Q: What does LAK on r2SCAN geometries give for an O atom (bonded to 2 In and 1 Zn; 2.57 Å from the defect) at interstitial H (charge -1; as H on metal; nearest metals Zn at 1.6 Å, In at 1.9 Å, Zn at 2.2 Å, In at 3.2 Å and In at 3.2 Å) in amorphous In-Zn oxide (In:Zn = 1:1) (remark: such values missed their lab check; a learned potential made the glass; usually not the lowest form at this charge)?
A: The ¹⁷O NMR quadrupolar coupling parameter C_Q is 4.88 MHz.

Task: estimate the LAK on r2SCAN geometries result for an O atom (bonded to 1 In and 2 Zn; to 2 In and 2 Zn without the defect; 3.49 Å from the defect) at an O vacancy with one H 3.2 Å away (charge -1; as H on metal; the missing O was bonded to 1 In, 1 Ga and 1 Zn; the metals nearest to the vacant site are In at 1.7 Å, In at 2.0 Å, In at 2.3 Å, Zn at 2.3 Å and Zn at 3.7 Å) in amorphous In-Ga-Zn oxide (In:Ga:Zn = 5:1:6) (remark: such values missed their lab check; a learned potential made the glass; the structure isn't a minimum in HSE06; metals trap two of the electrons, and in HSE06 such forms are almost never as stable as charge +1).
Answer: ¹⁷O NMR quadrupolar coupling parameter C_Q 2.73 MHz

Q: What does LAK on r2SCAN geometries give for an O atom (bonded to 1 In, 1 Ga and 1 Zn; to 1 In, 2 Ga and 1 Zn without the defect; 2.32 Å from the defect) at an O vacancy with one H 2.2 Å away (charge -1; as H on metal; the missing O was bonded to 1 In and 2 Ga; the metals nearest to the vacant site are Ga at 1.0 Å, Ga at 1.8 Å, In at 2.7 Å, In at 3.0 Å and Zn at 3.4 Å) in a-InGaZnO (In:Ga:Zn = 2:1:1) (remark: such values missed their lab check; a learned potential made the glass; metals trap two of the electrons, and in HSE06 such forms are almost never as stable as charge +1)?
A: The ¹⁷O NMR quadrupolar coupling parameter C_Q is 3.20 MHz.

Q: What does r²SCAN give for an O atom (bonded to 4 In; 3.81 Å from the defect) at an O vacancy holding one H (charge -1; as H on metal; the missing O was bonded to 2 In and 1 Ga; nearest metals Ga at 1.6 Å, In at 1.9 Å, In at 2.4 Å, In at 3.1 Å and Ga at 3.1 Å) in amorphous In-Ga oxide (In:Ga = 2:1) (remark: such values missed their lab check; a learned potential made the glass; metals trap two of the electrons, and in HSE06 such forms are almost never as stable as charge +1)?
A: The ¹⁷O NMR quadrupolar coupling parameter C_Q is 1.77 MHz and the quadrupolar asymmetry parameter ηQ is 0.29.

Q: What does LAK on r2SCAN geometries give for an O atom (bonded to 1 Ga and 2 Zn; 2.87 Å from the defect) at interstitial H (charge -1; as H on metal; nearest metals Zn at 1.6 Å, Zn at 2.2 Å, Zn at 2.4 Å, Zn at 2.8 Å and Ga at 2.8 Å) in amorphous ternary oxide containing gallium and zinc in a mole ratio of 1 to 1 (remark: such values missed their lab check; a learned potential made the glass; usually not the lowest form at this charge; includes a lasting rearrangement of the glass)?
A: The ¹⁷O NMR quadrupolar coupling parameter C_Q is -4.23 MHz.

Task: estimate the r2SCAN with semicore states result for an O atom (bonded to 2 In and 1 Ga at 1.95 to 2.18 Å) in amorphous In-Ga oxide (In:Ga = 1:1) (defect-free, quenched sample 5) (remark: such values missed their lab check; a learned potential made the glass).
Answer: ¹⁷O NMR quadrupolar coupling parameter C_Q 1.88 MHz

Q: What does LAK on r2SCAN geometries give for an O atom (bonded to 2 Ga and 1 Zn; 3.59 Å from the defect) at interstitial H (charge +1; as a hydroxyl; nearest metals Ga at 2.5 Å, Ga at 2.5 Å, Ga at 2.8 Å, Zn at 3.1 Å and Zn at 3.3 Å) in amorphous ternary oxide containing gallium and zinc in a mole ratio of 5 to 1 (remark: such values missed their lab check; a learned potential made the glass)?
A: The ¹⁷O NMR quadrupolar coupling parameter C_Q is 5.33 MHz.

Task: estimate the r2SCAN with semicore states result for an O atom (bonded to 3 Ga at 1.83 to 1.89 Å) in amorphous In-Ga-Zn oxide (In:Ga:Zn = 3:2:1) (defect-free, quenched sample 5) (remark: such values missed their lab check; a learned potential made the glass).
Answer: ¹⁷O NMR quadrupolar coupling parameter C_Q 5.21 MHz

Q: What does r²SCAN give for an O atom (bonded to 2 Ga and 1 Zn; 3.47 Å from the defect) at interstitial H (charge -1; as a hydroxyl; nearest metals Ga at 2.5 Å, Zn at 2.5 Å, Ga at 2.5 Å, Ga at 2.7 Å and Ga at 2.8 Å) in amorphous ternary oxide containing gallium and zinc in a mole ratio of 2 to 1 (remark: such values missed their lab check; a learned potential made the glass; metals trap two of the electrons)?
A: The ¹⁷O NMR quadrupolar coupling parameter C_Q is 4.50 MHz and the quadrupolar asymmetry parameter ηQ is 0.41.

Task: estimate the LAK on r2SCAN geometries result for an O atom (bonded to 1 In, 1 Ga and 1 Zn; 2.84 Å from the defect) at an O vacancy holding two H (charge +2; as one H on metal and a hydroxyl; the missing O was bonded to 4 In; nearest metals In at 2.1 Å, In at 2.3 Å, In at 2.3 Å, In at 2.6 Å and Ga at 3.5 Å) in a-InGaZnO (In:Ga:Zn = 3:1:2) (remark: such values missed their lab check; a learned potential made the glass).
Answer: ¹⁷O NMR quadrupolar coupling parameter C_Q 4.14 MHz

Q: What does r²SCAN give for an O atom (bonded to 2 In and 2 Zn; 4.00 Å from the defect) at interstitial H (charge +1; as a hydroxyl; nearest metals In at 2.6 Å, In at 2.6 Å, In at 2.7 Å, In at 2.7 Å and In at 2.8 Å) in a-InGaZnO (In:Ga:Zn = 5:1:3) (remark: such values missed their lab check; a learned potential made the glass)?
A: The ¹⁷O NMR quadrupolar coupling parameter C_Q is 2.18 MHz and the quadrupolar asymmetry parameter ηQ is 0.77.

Task: estimate the r²SCAN result for an O atom (bonded to 5 Zn; to 4 Zn without the defect; 3.26 Å from the defect) at an O vacancy (charge 0; the missing O was bonded to 1 Ga and 3 Zn; nearest metals Zn at 1.5 Å, Zn at 1.6 Å, Zn at 1.6 Å, Ga at 2.6 Å and Zn at 3.2 Å) in amorphous Ga-Zn oxide (Ga:Zn = 1:5) (remark: such values missed their lab check; a learned potential made the glass).
Answer: ¹⁷O NMR quadrupolar coupling parameter C_Q 1.62 MHz and quadrupolar asymmetry parameter ηQ 0.80

Task: estimate the HSE06 on r2SCAN geometries result for an O atom (bonded to 3 In; 2.83 Å from the defect) at an O vacancy holding one H (charge +1; as H on metal; the missing O was bonded to 4 In; nearest metals In at 2.1 Å, In at 2.1 Å, In at 2.4 Å, In at 2.5 Å and In at 3.5 Å) in amorphous In2O3 (remark: such values missed their lab check; a learned potential made the glass).
Answer: ¹⁷O NMR quadrupolar coupling parameter C_Q 5.19 MHz

Q: What does LAK on r2SCAN geometries give for an O atom (bonded to 3 In at 2.07 to 2.12 Å) (the higher in coupling of 2 such) in a-InGaZnO (In:Ga:Zn = 10:1:1) (no defects, quench #6) (remark: such values missed their lab check; a learned potential made the glass)?
A: The ¹⁷O NMR quadrupolar coupling parameter C_Q is 2.17 MHz.

Task: estimate the HSE06 on r2SCAN geometries result for an O atom (bonded to 2 In and 1 Zn; 3.77 Å from the defect) at two interstitial H from a split H2 (charge 0; as one H on metal and a hydroxyl; the metals nearest to either H are Zn at 1.7 Å, Zn at 1.8 Å, Zn at 2.2 Å, In at 2.6 Å and In at 2.8 Å) in a-InGaZnO (In:Ga:Zn = 2:1:3) (remark: such values missed their lab check; a learned potential made the glass; the sign means little, as η is near 1).
Answer: ¹⁷O NMR quadrupolar coupling parameter C_Q 4.85 MHz

Task: estimate the LAK on r2SCAN geometries result for an O atom (bonded to 2 Ga and 1 Zn; 2.88 Å from the defect) at an O vacancy (charge 0; the missing O was bonded to 3 Ga and 1 Zn; nearest metals Ga at 1.6 Å, Ga at 1.7 Å, Ga at 2.1 Å, Zn at 2.4 Å and Ga at 3.1 Å) in amorphous ternary oxide containing gallium and zinc in a mole ratio of 1 to 2 (remark: such values missed their lab check; a learned potential made the glass).
Answer: ¹⁷O NMR quadrupolar coupling parameter C_Q 5.21 MHz